Relaxed structures from a DFT study of interstitial Be at the As core of the 90° Shockley partial in GaAs (F-43m)

They can include metastable forms and reference structures, such as a clean host or a free molecule. Learned potentials proposed many of the starting structures, and made any amorphous part.

The defect in the dipole's cell (As288BeGa288, charge +2), relaxed in r2SCAN:
577
Lattice="19.6274 -19.6999 0.0151 21.968 19.6999 -0.0305 0 0 16.0337" pbc="T T T"
As 20.443 -16.827 0.019
Ga 22.73 -15.995 0.016
As 15.695 -13.522 0.018
As 22.623 -13.544 0.008
Ga 18.011 -12.706 0.015
As 10.981 -10.27 0.022
As 17.968 -10.248 0.009
Ga 20.284 -9.439 0.002
As 20.302 -6.982 -0.001
Ga 8.599 -6.137 0.018
As 8.508 -3.673 0.021
As 36.188 -3.722 0.038
Ga 3.818 -2.88 0.018
Ga 18.169 -2.871 -0.005
As 18.495 -0.424 -0.008
As 38.156 -0.417 0.025
Ga 1.13 0.42 0.023
Ga 35.813 0.424 0.049
As 28.171 2.797 -0.011
As 21.13 2.877 -0.012
As 35.464 2.873 0.018
As 14.351 3.005 -0.01
Ga 23.462 3.712 -0.009
Ga 37.78 3.72 -0.002
Ga 16.64 3.762 -0.011
As 30.62 6.024 0.025
As 16.708 6.195 -0.004
As 23.581 6.164 -0.009
Ga 32.952 6.937 0.005
Ga 19.003 7.004 -0.011
Ga 25.913 6.971 -0.009
As 25.951 9.431 -0.006
As 19.021 9.45 -0.005
Ga 14.428 10.222 0.011
Ga 28.282 10.236 0.007
Ga 21.321 10.27 -0.01
As 14.395 12.661 0.041
As 21.281 12.725 -0.008
As 28.253 12.706 -0.005
Ga 16.665 13.522 0.008
Ga 23.587 13.538 -0.011
As 23.479 15.995 -0.014
Ga 18.829 16.824 0.004
Ga 31.747 -3.041 0.087
As 3.479 -0.424 0.069
Ga 7.9 0.421 0.072
Ga 30.686 3.509 0.064
As 31.667 -0.598 0.183
Ga 13.887 0.623 0.241
Ga 27.348 0.497 0.314
Ga 11.619 0.621 1.331
Ga 12.172 -6.069 1.949
As 12.227 -3.58 1.863
Ga 28.358 -2.992 1.941
As 28.79 -0.582 1.922
As 10.967 2.939 1.902
Ga 8.706 7.017 1.945
As 16.999 -16.808 2.03
Ga 19.299 -15.981 2.025
As 19.177 -13.531 2.018
As 26.048 -13.503 1.988
Ga 14.516 -12.704 2.026
Ga 21.477 -12.716 2.011
As 21.43 -10.266 2.006
As 28.309 -10.255 1.981
As 14.484 -10.235 2.014
Ga 23.728 -9.45 2.002
Ga 30.621 -9.502 1.991
Ga 9.82 -9.41 2.03
Ga 16.813 -9.419 2.016
As 30.605 -7.078 1.988
As 16.836 -6.956 2.018
As 23.735 -7.005 1.997
As 9.827 -6.916 2.018
Ga 19.169 -6.152 2.009
Ga 26.038 -6.226 1.988
As 26.084 -3.782 1.988
As 5.028 -3.685 2.03
As 19.28 -3.692 2.013
Ga 21.612 -2.867 2.001
Ga 14.661 -2.825 1.98
As 21.871 -0.411 2.001
Ga 17.465 0.433 2.016
Ga 24.19 0.439 1.993
Ga 39.312 0.442 1.995
As 4.245 2.871 2.006
As 17.708 2.882 1.996
As 24.619 2.874 1.988
Ga 20.014 3.712 1.997
Ga 27.002 3.694 2.005
Ga 34.268 3.677 2.036
Ga 6.495 3.762 1.964
Ga 13.214 3.829 1.972
As 34.159 6.141 2.01
As 13.27 6.245 1.996
As 20.125 6.164 1.994
As 27.089 6.15 1.993
Ga 29.459 6.902 2.028
Ga 15.576 6.998 2
Ga 22.435 6.993 1.996
As 15.579 9.433 2.009
As 22.472 9.449 1.996
As 29.473 9.398 2.007
Ga 17.869 10.258 1.998
Ga 24.789 10.264 1.997
As 17.829 12.707 2
As 24.763 12.726 1.996
Ga 20.118 13.534 1.996
Ga 27.083 13.549 2.001
As 20.008 15.988 1.992
Ga 22.292 16.813 1.988
As 21.999 19.273 1.99
Ga 32.876 -6.234 2.062
As 32.82 -3.79 2.125
Ga 35.054 -2.888 2.054
Ga 7.346 -2.816 2.064
As 15.164 -0.404 2.059
As 34.715 -0.436 2.1
Ga 4.647 0.427 2.066
As 31.931 2.77 2.104
As 7.034 -0.359 2.202
Ga 32.307 0.334 2.33
As 11.749 -0.37 3.667
As 29.442 -3.91 3.936
Ga 11.165 -2.771 3.92
Ga 27.644 0.435 3.868
Ga 9.861 3.815 3.934
As 9.85 6.24 3.943
As 20.45 -16.822 4.031
Ga 22.736 -15.988 4.024
As 15.709 -13.517 4.028
As 22.623 -13.541 4.016
Ga 18.022 -12.701 4.023
Ga 24.911 -12.718 4.007
As 10.986 -10.265 4.032
As 24.865 -10.275 4.003
As 17.98 -10.246 4.017
Ga 27.161 -9.479 3.991
Ga 13.308 -9.392 4.012
Ga 20.294 -9.434 4.012
As 20.319 -6.978 4.008
As 27.154 -7.048 3.992
As 13.319 -6.902 3.989
Ga 29.461 -6.321 3.985
Ga 22.631 -6.156 4.002
Ga 15.673 -6.114 4.021
Ga 8.671 -6.03 4.028
As 22.736 -3.699 4
As 36.236 -3.738 4.017
As 15.759 -3.645 4.03
As 8.692 -3.517 4.032
Ga 3.794 -2.891 4.024
Ga 18.137 -2.852 4.016
Ga 25.05 -2.884 3.991
As 3.469 -0.432 4.026
As 25.337 -0.427 3.954
As 38.247 -0.412 4.007
Ga 1.145 0.426 4.014
Ga 20.804 0.436 4.034
Ga 35.939 0.45 3.984
As 28.192 2.831 3.984
As 14.289 2.885 3.959
As 21.139 2.88 3.999
As 35.493 2.883 4.033
As 7.579 2.991 3.99
Ga 16.585 3.702 3.997
Ga 23.475 3.714 3.995
Ga 37.802 3.731 4.01
As 30.63 6.038 4.044
As 16.683 6.152 4.001
As 23.592 6.171 3.995
Ga 32.959 6.944 4.016
Ga 12.142 7.028 3.998
Ga 18.983 6.977 3.998
Ga 25.925 6.986 3.999
As 19.011 9.428 3.998
As 12.132 9.452 3.998
As 25.971 9.453 3.998
Ga 14.435 10.23 4.011
Ga 21.311 10.256 4
Ga 28.309 10.274 4.002
As 14.412 12.665 4.028
As 21.274 12.712 3.999
As 28.309 12.763 3.997
Ga 16.687 13.512 4.006
Ga 23.578 13.528 3.999
As 23.463 15.984 3.995
Ga 18.867 16.824 4
As 18.464 -0.404 4.068
Ga 14.051 0.422 4.055
Ga 30.664 3.529 4.086
Ga 31.665 -3.036 4.154
Ga 8.055 0.607 4.263
As 31.288 -0.624 4.569
Ga 10.324 0.613 5.357
As 28.933 -0.583 5.671
Ga 28.453 -2.986 5.926
As 10.946 2.932 5.915
As 16.999 -16.814 6.049
Ga 19.3 -15.982 6.04
As 19.179 -13.529 6.031
As 26.05 -13.501 6.023
Ga 14.521 -12.7 6.028
Ga 21.482 -12.712 6.024
As 21.439 -10.257 6.018
As 28.312 -10.254 5.995
As 14.488 -10.232 6.013
Ga 30.612 -9.47 6.015
Ga 9.82 -9.407 6.032
Ga 16.818 -9.422 6.018
Ga 23.739 -9.435 6.005
As 16.847 -6.961 6.011
As 23.759 -6.983 6.005
As 30.605 -7.041 6.01
As 9.826 -6.914 6.032
Ga 19.178 -6.151 6.01
Ga 26.066 -6.189 5.994
Ga 12.169 -6.066 6.012
As 5.006 -3.711 6.02
As 19.295 -3.693 6.006
As 26.145 -3.737 5.989
As 12.218 -3.573 6.007
Ga 21.628 -2.863 6.003
Ga 35.097 -2.925 6.012
Ga 7.316 -2.84 6.018
As 34.886 -0.458 5.959
As 21.954 -0.414 6.003
Ga 24.281 0.438 5.975
Ga 39.346 0.437 6.008
As 4.241 2.883 6.016
As 17.691 2.875 6.007
As 24.627 2.88 5.989
Ga 13.236 3.734 5.969
Ga 20.01 3.703 6.002
Ga 26.997 3.686 5.975
Ga 34.274 3.686 6.045
Ga 6.505 3.763 6.021
As 27.088 6.147 5.996
As 34.17 6.149 6.02
As 13.26 6.176 5.985
As 20.121 6.16 6.003
Ga 29.443 6.936 6.017
Ga 8.712 7.012 5.963
Ga 15.557 6.98 6.001
Ga 22.435 6.983 6
As 15.574 9.42 6.01
As 22.47 9.439 6.003
As 29.466 9.421 6.009
Ga 17.869 10.24 6.001
Ga 24.788 10.252 6.003
As 17.838 12.685 5.999
As 24.756 12.712 6.002
Ga 20.123 13.53 6.006
Ga 27.074 13.528 5.997
As 20.02 15.985 6.004
Ga 22.304 16.819 6.006
As 22.047 19.284 6.01
Ga 32.903 -6.271 6.056
As 32.871 -3.84 6.097
Ga 14.626 -2.792 6.057
As 6.789 -0.418 6.101
Ga 4.495 0.432 6.05
Ga 17.308 0.434 6.073
As 31.951 2.782 6.126
As 14.915 -0.339 6.195
Ga 32.614 0.388 6.358
As 10.187 -0.401 7.677
Ga 27.875 0.412 7.834
Ga 10.821 -2.799 7.922
As 25.481 -0.42 7.911
Ga 9.873 3.782 7.932
As 20.457 -16.823 8.045
Ga 22.74 -15.986 8.038
As 15.692 -13.528 8.037
As 22.634 -13.532 8.027
Ga 18.011 -12.705 8.034
Ga 24.913 -12.672 8.016
As 10.984 -10.26 8.04
As 17.973 -10.245 8.027
As 24.883 -10.23 8.011
Ga 13.315 -9.421 8.019
Ga 20.291 -9.43 8.02
Ga 27.185 -9.429 7.997
As 20.32 -6.971 8.017
As 27.202 -6.982 8
As 13.35 -6.946 7.995
Ga 29.505 -6.189 8.005
Ga 8.597 -6.134 8.035
Ga 15.696 -6.143 8.018
Ga 22.637 -6.15 8.009
As 36.236 -3.786 8.002
As 8.505 -3.671 8.04
As 15.815 -3.684 8.014
As 22.755 -3.689 8.002
As 29.56 -3.728 7.983
Ga 3.823 -2.884 8.041
Ga 18.174 -2.866 8.016
Ga 25.077 -2.862 7.986
As 18.516 -0.42 8.014
As 38.26 -0.433 8.009
Ga 20.848 0.432 7.999
Ga 35.954 0.382 7.955
As 28.195 2.847 7.958
As 35.471 2.823 8.038
As 7.629 2.887 8.004
As 21.142 2.879 8.004
As 14.35 3.004 8.006
Ga 23.48 3.708 7.995
Ga 37.778 3.716 8.024
Ga 16.637 3.767 8.005
As 30.614 6.09 8.025
As 9.842 6.211 7.961
As 16.707 6.2 8.008
As 23.587 6.162 8.005
Ga 12.14 6.989 7.985
Ga 19.002 7.006 8.007
Ga 25.921 6.964 8.006
Ga 32.95 6.951 8.016
As 12.135 9.416 7.987
As 25.952 9.426 8.01
As 19.021 9.451 8.011
Ga 14.434 10.208 8.018
Ga 28.281 10.239 8.015
Ga 21.322 10.268 8.009
As 14.41 12.642 8.044
As 21.284 12.721 8.011
As 28.251 12.708 8.009
Ga 16.692 13.474 8.002
Ga 23.59 13.534 8.011
As 23.484 15.991 8.01
Ga 18.861 16.802 8.008
As 3.5 -0.425 8.099
Ga 1.162 0.425 8.065
Ga 7.896 0.421 8.093
Ga 30.607 3.605 8.056
Ga 31.88 -3.024 8.164
Ga 13.882 0.624 8.258
As 32.453 -0.642 8.652
Ga 11.614 0.62 9.35
As 34.704 -0.614 9.807
As 12.227 -3.579 9.88
As 28.747 -0.466 9.919
Ga 24.338 0.427 9.947
As 10.966 2.938 9.919
As 17.003 -16.816 10.047
Ga 19.303 -15.98 10.046
As 19.179 -13.529 10.035
As 26.049 -13.503 10.006
Ga 14.479 -12.746 10.039
Ga 21.481 -12.708 10.028
As 14.469 -10.263 10.029
As 21.441 -10.255 10.022
As 28.306 -10.255 9.998
Ga 30.615 -9.506 9.999
Ga 9.819 -9.404 10.045
Ga 16.802 -9.434 10.032
Ga 23.741 -9.43 10.017
As 30.603 -7.082 9.994
As 16.836 -6.965 10.034
As 23.764 -6.978 10.011
As 9.826 -6.911 10.034
Ga 19.172 -6.152 10.022
Ga 26.069 -6.171 10.001
Ga 12.171 -6.067 9.965
As 19.296 -3.689 10.025
As 26.158 -3.713 9.994
Ga 35.114 -3.03 10.021
Ga 21.634 -2.856 10.004
Ga 28.464 -2.93 9.987
Ga 14.66 -2.822 9.995
As 21.97 -0.408 9.995
Ga 17.465 0.437 10.024
Ga 39.307 0.434 10.021
As 4.248 2.871 10.027
As 17.71 2.887 10.009
As 24.639 2.872 9.992
Ga 34.17 3.567 10.023
Ga 20.019 3.716 10.007
Ga 27.015 3.66 9.994
Ga 6.496 3.762 9.983
Ga 13.212 3.828 9.987
As 27.096 6.128 10.006
As 34.11 6.068 10.014
As 13.271 6.243 10.009
As 20.126 6.169 10.012
Ga 29.445 6.931 10.035
Ga 8.705 7.016 9.961
Ga 15.576 6.994 10.015
Ga 22.439 6.991 10.01
As 15.581 9.427 10.024
As 22.472 9.447 10.016
As 29.467 9.417 10.022
Ga 17.871 10.252 10.019
Ga 24.793 10.256 10.017
As 17.83 12.698 10.023
As 24.763 12.719 10.019
Ga 20.119 13.526 10.017
Ga 27.083 13.544 10.021
As 20.009 15.979 10.016
Ga 22.293 16.811 10.011
As 21.997 19.271 10.019
Ga 32.896 -6.327 10.09
As 5.028 -3.69 10.053
Ga 7.344 -2.818 10.085
As 15.165 -0.402 10.073
Ga 4.651 0.426 10.098
As 31.715 2.761 10.105
As 32.874 -3.908 10.169
As 7.037 -0.36 10.227
Ga 31.015 0.385 10.312
As 11.75 -0.371 11.683
Ga 11.165 -2.772 11.936
Ga 27.673 0.424 11.934
As 20.45 -16.826 12.049
Ga 22.736 -15.989 12.042
As 15.684 -13.542 12.039
As 22.622 -13.542 12.032
Ga 18.005 -12.717 12.036
Ga 24.909 -12.719 12.023
As 10.984 -10.269 12.043
As 17.972 -10.258 12.031
As 24.863 -10.275 12.019
Ga 27.156 -9.479 12.006
Ga 13.305 -9.395 12.024
Ga 20.289 -9.44 12.025
As 20.32 -6.981 12.021
As 27.148 -7.046 12.006
As 13.319 -6.905 12.002
Ga 29.46 -6.347 11.998
Ga 22.632 -6.156 12.013
Ga 15.673 -6.116 12.033
Ga 8.671 -6.031 12.046
As 29.46 -3.935 11.965
As 22.746 -3.697 12.006
As 15.761 -3.646 12.041
Ga 3.789 -2.893 12.046
Ga 18.139 -2.851 12.02
Ga 25.062 -2.88 11.997
As 25.365 -0.425 11.994
As 38.104 -0.429 11.96
Ga 1.124 0.421 12.046
Ga 20.825 0.432 12.005
Ga 35.728 0.415 11.957
As 28.163 2.836 12.031
As 14.289 2.887 11.974
As 21.144 2.878 12.007
As 35.433 2.856 12.017
As 7.58 2.988 12.007
Ga 16.586 3.704 12.011
Ga 23.481 3.711 11.994
Ga 37.77 3.701 12.008
Ga 9.861 3.811 11.951
As 9.849 6.236 11.957
As 16.682 6.154 12.02
As 23.596 6.167 12.009
Ga 32.951 6.94 12.023
Ga 12.14 7.021 12.01
Ga 18.982 6.981 12.017
Ga 25.936 6.966 12.015
As 12.13 9.442 12.006
As 19.006 9.434 12.025
As 25.974 9.438 12.018
Ga 14.44 10.197 12.037
Ga 21.309 10.257 12.021
Ga 28.307 10.27 12.027
As 21.268 12.713 12.025
As 28.309 12.759 12.019
Ga 16.683 13.496 12.034
Ga 23.574 13.526 12.019
As 23.456 15.983 12.02
Ga 18.848 16.816 12.013
As 36.225 -3.754 12.06
As 8.693 -3.519 12.051
Ga 31.693 -3.093 12.146
As 3.454 -0.435 12.051
As 18.477 -0.403 12.065
Ga 14.051 0.424 12.068
Ga 30.59 3.616 12.099
As 30.606 6.094 12.066
As 14.42 12.621 12.067
Ga 8.059 0.605 12.285
As 31.22 -0.688 12.532
Ga 10.326 0.613 13.374
As 29.009 -0.645 13.735
Ga 24.211 0.464 13.944
As 10.948 2.932 13.932
As 16.974 -16.82 14.049
Ga 19.284 -15.994 14.047
As 19.167 -13.539 14.043
As 26.046 -13.506 14.039
Ga 14.519 -12.702 14.043
Ga 21.472 -12.721 14.037
As 21.43 -10.266 14.032
As 28.306 -10.265 14.008
As 14.486 -10.235 14.026
Ga 30.611 -9.493 14.026
Ga 9.819 -9.414 14.049
Ga 16.815 -9.425 14.033
Ga 23.73 -9.443 14.021
As 30.596 -7.071 14.024
As 16.843 -6.965 14.024
As 23.746 -6.992 14.02
As 9.827 -6.92 14.047
Ga 19.173 -6.155 14.021
Ga 26.052 -6.199 14.012
Ga 12.169 -6.068 14.026
As 5.007 -3.713 14.038
As 19.286 -3.697 14.014
As 26.123 -3.743 14.007
As 12.22 -3.575 14.021
Ga 28.445 -3.054 13.964
Ga 21.618 -2.871 14.003
Ga 7.316 -2.84 14.036
As 34.824 -0.464 14.023
As 21.913 -0.418 14.003
Ga 39.213 0.421 14.011
As 4.241 2.88 14.032
As 17.691 2.874 14.02
As 24.603 2.887 14.016
Ga 13.237 3.734 13.985
Ga 20.01 3.7 14.01
Ga 26.976 3.665 14.018
Ga 34.253 3.696 14.05
Ga 6.504 3.759 14.037
As 27.086 6.13 14.033
As 13.26 6.176 14.002
As 20.121 6.157 14.018
As 34.165 6.154 14.028
Ga 8.709 7.003 13.977
Ga 15.558 6.975 14.026
Ga 22.435 6.979 14.014
As 15.573 9.414 14.043
As 22.47 9.437 14.02
As 29.465 9.414 14.041
Ga 24.788 10.249 14.018
Ga 17.862 10.251 14.03
As 17.822 12.702 14.042
As 24.755 12.709 14.018
Ga 20.109 13.54 14.027
Ga 27.074 13.526 14.016
As 19.994 15.999 14.03
Ga 22.282 16.824 14.023
As 21.959 19.282 14.015
Ga 32.891 -6.292 14.074
As 32.846 -3.864 14.12
Ga 35.06 -2.929 14.052
Ga 14.627 -2.793 14.069
As 6.787 -0.419 14.119
Ga 4.494 0.428 14.066
Ga 17.312 0.433 14.074
As 31.935 2.799 14.073
Ga 29.438 6.929 14.063
As 14.918 -0.339 14.205
Ga 32.565 0.408 14.215
As 10.191 -0.401 15.692
Ga 10.823 -2.799 15.938
Be 29.613 -0.258 15.862
Ga 9.874 3.783 15.948
Ga 24.901 -12.69 16.031
As 24.863 -10.254 16.028
Ga 27.164 -9.469 16.011
Ga 13.314 -9.425 16.034
As 27.16 -7.034 16.016
As 13.347 -6.949 16.01
Ga 29.463 -6.286 16.025
Ga 22.615 -6.172 16.025
Ga 15.694 -6.146 16.033
As 29.48 -3.863 16.009
As 15.811 -3.686 16.028
As 22.703 -3.713 16.018
Ga 25.022 -2.939 16.017
As 25.201 -0.466 15.961
Ga 20.815 0.434 16.005
As 7.631 2.887 16.02
As 9.842 6.211 15.978
Ga 12.141 6.99 16.004
As 12.133 9.417 16.008
